Simulation summary

With rev-vdW-DF2//r²SCAN+rVV10, we obtain for the reaction HfCp(NMe2)3 → Hf(C5H5)(NMe2)2* + NMe2* (HfCp(NMe2)3 = (cyclopentadienyl)tris(dimethylamido)hafnium) on Ru(0001) with a (2×2) overlayer of 0.25 ML O in hcp hollow sites (1.01 nm² cell) (remark: not checked against measurements) a reaction energy before product desorption, relative to the separated reactants, with the surface annealed of -2.37 eV. Calculations on the reaction O-[C6H11]* + MoO2Cl2 → O-MoOCl2(O[C6H11])* at a full inhibitor layer of 3-hexyne (bound by hexyne + H* → C6H11*; 2.8 per nm²) on w-CoO(0001) with a bridging OH density of 5.7 × 10¹⁴ cm⁻² (Co native oxide model) (1.40 nm² cell) with r²SCAN+rVV10 (remark: not checked against measurements) yield a reaction energy to the adsorbed products, relative to the separated reactants of -0.46 eV.